DFT results

Crystal, Space group, System, experiment, Theory, Remark, Result
LaAl2, P6/mmm, -, LaAl2 (Fd-3m): formation enthalpy -36 kcal/mol (298 K), DFT (r2SCAN), -, formation energy -0.51 eV per atom
(CH3)(SiH3)PH adsorbed on a Si–Ge dimer of the Si(100) surface under −3% strain, -, -, -, CCSD(T) embedded in MP2, -, binding energy of the intact molecule 1.54 eV; barrier to moving the hydrogen 0.819 eV; binding energy of the split molecule 2.59 eV; energy released on splitting 1.05 eV
magnesium gallium selenide (100) surface, P-42m, atoms: as cut, -, r²SCAN+rVV10, -, semilocal ionisation energy 5.73 eV; semilocal electron affinity 3.88 eV
Cs5PtTe, R3m, -, -, rev-vdW-DF2, -, volume 57.4 Å³ per atom
BaEuF4, R-3m, -, -, DFT (r2SCAN), the magnetic order is undecided, net magnetic moment 1.17 μB per atom
W5B2, Cmmm, no spin, -, DFT (r2SCAN), -, density 17.44 g/cm³; states at Fermi level 0.441 per eV per atom
"AlAs (Tl knock-on, strain −2%)", -, -, -, PBEsol Born-Oppenheimer dynamics, -, displacement threshold 9.26 eV
H–Si–S–Si(NH)–H dimer structure under +1% strain, -, -, -, DFT-PBE, -, strain and crowding energy 1.13 eV per dimer; ionisation energy 5.04 eV
TiSn2O4 (100) surface, P42/mbc, -, -, DFT (r2SCAN), -, surface energy 0.29 J/m²
SrZrN2, R-3m, -, -, r²SCAN+rVV10, -, formation energy -1.64 eV per atom
"MgO: MgO with 1 C and 2 O added, and 2 Mg removed, in charge state −2, structure 45e8af", -, -, -, PBEsol, -, energy from the start -3.24 eV
"GaN: GaN with 2 N added, in charge state +1, structure b17563", -, -, -, PBEsol, -, energy from the start 0.10 eV
PdTl2, P-3m1, -, -, DFT (r2SCAN), -, formation energy -0.01 eV per atom
NaLi2, P63/mmc, -, -, DFT (r2SCAN), -, formation energy 0.04 eV per atom
SrAl2Se4, Cccm, -, -, DFT (r2SCAN), -, density 4.00 g/cm³; energy above competing phases -80 meV/atom; cohesive energy 4.20 eV/atom
"HfO2: monoclinic HfO2 with 1 C and 1 F added, and 3 O removed, in charge state −1, structure a7b110", -, -, -, PBEsol, -, energy from the start -0.70 eV
YSb2O4Cl, P4/mmm, -, -, G0W0 from r²SCAN, -, calculated band gap by G0W0 2.16 eV
Cu2O doped to 10^16.1 cm⁻³ with lithium and grown at 890 °C with the anion chemical potential a fraction 1 of the way from the anion-poor to the anion-rich limit, -, -, -, HSE06 with PBEsol spin-orbit and vibrational shifts, -, acceptor level 0.145 eV
"CH3/I-functionalized Si(111) (CH3:I = 2:1, ε = −1.5%)", -, -, -, DFT-PBEsol, -, grafting energy -0.00909 eV per site
Ra2Pt (111) surface, Fm-3m, -, -, r²SCAN+rVV10, -, surface energy 0.40 J/m²
"TiN on 2.2 nm HfO2 and 0.7 nm SiO2, cap plane with 1 Al and 2 Zr, oxygen plane with 3 vacant, contact plane with 4 vacant, second plane with 2 O", -, -, -, PBEsol interface line-up with HSE06 oxide band edges, -, effective work function 4.04 eV
PdAuGa2, P21, -, -, DFT-PBE, -, net magnetic moment 0.00 μB per atom
Sc2Au3, I4/mmm, (110) surface, -, DFT (r2SCAN), -, surface energy 1.18 J/m²
GaSb doped to 10^20.38 cm⁻³ with silicon and grown at 520 °C with the anion chemical potential a fraction 0 of the way from the anion-poor to the anion-rich limit, -, -, -, r²SCAN, -, log10 of the holes per cm³ 20.38; supersaturation 0.0249 eV